Calculated properties

[r2SCAN+rVV10 with HSE06 band edges] P4/mmm TiAlN2(001) [rock salt (100)] on I-42d MgGeP2(001) (remark: this method failed a lab check: a barrier's change between two metals on one substrate): n-type Schottky barrier = 1.38 eV, p-type Schottky barrier = 0.705 eV
[r2SCAN+rVV10 with HSE06 band edges] P4/mmm NbIr(110)/Fm-3m BaO(100) contact (remark: this method failed a lab check: a barrier's change between two metals on one substrate): n-type Schottky barrier = 0.0580 eV, p-type Schottky barrier = 3.17 eV
[r2SCAN+rVV10 with HSE06 band edges] Pm-3m ZrIr3(111)/Fdd2 PtF4(100) contact (remark: this method failed a lab check: a barrier's change between two metals on one substrate): n-type Schottky barrier = 1.30 eV, p-type Schottky barrier = 2.00 eV
[r2SCAN+rVV10 with HSE06 band edges] Pm-3m LaPd3(110)/Pnma LaYO3(100) contact (remark: this method failed a lab check: a barrier's change between two metals on one substrate): n-type Schottky barrier = 2.81 eV, p-type Schottky barrier = 3.55 eV
[r2SCAN+rVV10 with HSE06 band edges] I4/mmm WSi2(001)/I4/mmm La2O2Te(101) contact, lattice match 2 (remark: this method failed a lab check: a barrier's change between two metals on one substrate): n-type Schottky barrier = 1.81 eV, p-type Schottky barrier = 0.808 eV
[r2SCAN with HSE06 band edges] HfSi2 on Ga2AsP(001) (remark: this method failed a lab check: a barrier's change between two contacts on one III–V crystal; this method failed a lab check: a barrier's change between two nitrides or other such compounds on Si or Ge): n-type Schottky barrier = 1.15 eV, p-type Schottky barrier = 0.663 eV
[r2SCAN+rVV10 with HSE06 band edges] Fddd TiSi2(111)/P6_3mc AlN(10-10) contact (remark: this method failed a lab check: a barrier's change between two metals on one substrate): n-type Schottky barrier = 2.32 eV, p-type Schottky barrier = 3.33 eV
[r2SCAN+rVV10 with HSE06 band edges] Fm-3m Au(100)/I-43m Ca4Al6O13(100) contact (remark: this method failed a lab check: a barrier's change between two metals on one substrate): n-type Schottky barrier = 2.69 eV, p-type Schottky barrier = 2.91 eV
[r2SCAN+rVV10 with HSE06 band edges] monolayer WSi2N4 on Mo(110) (remark: this method failed a lab check: a barrier's change between two contacts, against spectra): n-type Schottky barrier = 0.304 eV, p-type Schottky barrier = 2.39 eV
[r2SCAN+rVV10 with HSE06 band edges] Pd(001)/YF3(010) interface: n-type Schottky barrier = 4.20 eV
[r2SCAN+rVV10 with HSE06 band edges] Fm-3m Au(111)/R-3m RbLaS2(0001) contact (remark: this method failed a lab check: a barrier's change between two metals on one substrate): n-type Schottky barrier = 3.07 eV, p-type Schottky barrier = 0.356 eV
[r2SCAN+rVV10 with HSE06 band edges] Fm-3m Ag(111)/P2_1 HfZrO4(102) [ferroelectric hafnia (210)] contact (remark: this method failed a lab check: a barrier's change between two metals on one substrate): n-type Schottky barrier = 2.16 eV, p-type Schottky barrier = 3.56 eV
[r2SCAN+rVV10 with HSE06 band edges] Fm-3m Au(111)/Pbcn CaNb2O6(100) contact (remark: this method failed a lab check: a barrier's change between two metals on one substrate): n-type Schottky barrier = 4.44 eV, p-type Schottky barrier = 0.847 eV
[r2SCAN+rVV10 with HSE06 band edges] P-6m2 TaN(11-20)/P6_3/mmc AgCoO2(0001) contact (remark: this method failed a lab check: a barrier's change between two metals on one substrate): n-type Schottky barrier = 1.46 eV, p-type Schottky barrier = 1.33 eV
[r2SCAN+rVV10 with HSE06 band edges] P-42_1c Pd4Se(001)/Fd-3m Si(100) contact (remark: this method failed a lab check: a barrier's change between two metals on one substrate): n-type Schottky barrier = 0.499 eV, p-type Schottky barrier = 0.617 eV
[r2SCAN+rVV10 with HSE06 band edges] P-3m1 TiSe2(0001)/I-42d AgGaSe2(101) contact (remark: this method failed a lab check: a barrier's change between two metals on one substrate): n-type Schottky barrier = 0.997 eV, p-type Schottky barrier = 0.392 eV
[r2SCAN+rVV10 with HSE06 band edges] Na(110)/SrHfO3(001) interface: n-type Schottky barrier = 1.13 eV
[r2SCAN+rVV10 with HSE06 band edges] P6_3/mmc C(0001)/P2_1/c As2S3(010) contact (remark: this method failed a lab check: a barrier's change between two metals on one substrate): n-type Schottky barrier = 0.999 eV, p-type Schottky barrier = 1.71 eV
[r2SCAN+rVV10 with HSE06 band edges] Ta(100)/PtSe2 monolayer (remark: the sheet didn't stay whole; this method failed a lab check: a barrier's change between two contacts, against spectra): n-type Schottky barrier = 1.60 eV, p-type Schottky barrier = 0.137 eV
[r2SCAN+rVV10 with HSE06 band edges] Pm-3m YPt3(111)/P6_3/mmc MoSe2(0001) contact (remark: this method failed a lab check: a barrier's change between two metals on one substrate): n-type Schottky barrier = 0.491 eV, p-type Schottky barrier = 0.911 eV
[r2SCAN+rVV10 with HSE06 band edges] Fm-3m Al(111)/R-3m RbTbSe2(0001) contact (remark: this method failed a lab check: a barrier's change between two metals on one substrate; 4f levels left out): n-type Schottky barrier = 2.49 eV, p-type Schottky barrier = 0.0521 eV
[r2SCAN+rVV10 with HSE06 band edges] Pm-3m VTc(110)/R-3c Ba3W2O9(01-12) contact (remark: this method failed a lab check: a barrier's change between two metals on one substrate): n-type Schottky barrier = 0.910 eV, p-type Schottky barrier = 4.01 eV
[r2SCAN+rVV10 with HSE06 band edges] P6_3/mmc AuSn(0001)/P6_3/m Sr3GaN3(0001) contact (remark: this method failed a lab check: a barrier's change between two metals on one substrate): n-type Schottky barrier = -0.263 eV, p-type Schottky barrier = 1.68 eV
[r2SCAN+rVV10 with HSE06 band edges] Pmmn Cu3Al(001)/P4/mmm Ca3BN3(110) contact (remark: this method failed a lab check: a barrier's change between two metals on one substrate): n-type Schottky barrier = 0.494 eV, p-type Schottky barrier = 0.797 eV
[r2SCAN+rVV10 with HSE06 band edges] Fm-3m NdS(100) on P63/mmc WS2(0001) (remark: this method failed a lab check: a barrier's change between two metals on one substrate; 4f levels left out): n-type Schottky barrier = 0.409 eV, p-type Schottky barrier = 1.09 eV
[r2SCAN+rVV10 with HSE06 band edges] Cd(0001) on Y2SiO5(001) (X2 oxyorthosilicate structure): n-type Schottky barrier = 2.90 eV
[r2SCAN+rVV10 with HSE06 band edges] P42/mnm RuO2(101) on Pbcm TlF(001), fit 2 (remark: this method failed a lab check: a barrier's change between two metals on one substrate): n-type Schottky barrier = 1.51 eV, p-type Schottky barrier = 1.98 eV
[r2SCAN+rVV10 with HSE06 band edges] Re(0001)/Sc2O3(110) interface: n-type Schottky barrier = 2.21 eV
[r2SCAN+rVV10 with HSE06 band edges] Au(111)/quartz-type GeO2(0001) interface: n-type Schottky barrier = 0.716 eV
[r2SCAN+rVV10 with HSE06 band edges] I4/mmm In(101)/Pna2_1 BiInO3(100) contact (remark: this method failed a lab check: a barrier's change between two metals on one substrate): n-type Schottky barrier = 1.17 eV, p-type Schottky barrier = 2.67 eV
[r2SCAN with hybrid band edges] a-TaYO4 on 4H-SiC (remark: a learned potential made the glass; this method failed a lab check: barrier for electrons): conduction band offset (CBO, TaYO4 relative to 4H-SiC) = 0.308 eV
[r2SCAN with HSE06 band edges] film of Ni2Si on InAs(100) (remark: this method failed a lab check: a barrier's change between two contacts on one III–V crystal; this method failed a lab check: a barrier's change between two nitrides or other such compounds on Si or Ge): n-type Schottky barrier = -0.309 eV, p-type Schottky barrier = 0.558 eV